Q: What does r2SCAN+rVV10 give for CsAuCl₃(001) (I4/mmm) grown on TaON(100) (P2₁/c)?
A: The work of interfacial separation is 0.243 J/m^2, the shortest nearest-neighbor distance across the interface is 2.96 Å and the interfacial dipole energy is -0.923 eV.

Task: estimate the r2SCAN+rVV10 result for RbDyO₂(0001) (R3̄m) grown on WSe₂(0001) (P6₃/mmc).
Answer: work of interfacial separation 0.297 J/m^2, shortest nearest-neighbor distance across the interface 3.74 Å and interfacial dipole energy -2.61 eV

Task: estimate the r2SCAN+rVV10 with HSE06 band edges result for the AlSb(110) (F4̄3m)/MgGeAs₂(100) (I4̄2d) heterojunction.
Answer: band offset VBM(AlSb) − VBM(MgGeAs₂) 0.218 eV and band offset CBM(AlSb) − CBM(MgGeAs₂) 0.259 eV

Q: What does r2SCAN+rVV10 give for Ca₂Sn(100) (Pnma) grown on Ba₂PCl(011̄2) (R3̄m)?
A: The work of interfacial separation is 0.866 J/m^2, the shortest nearest-neighbor distance across the interface is 2.67 Å and the interfacial dipole energy is 1.91 eV.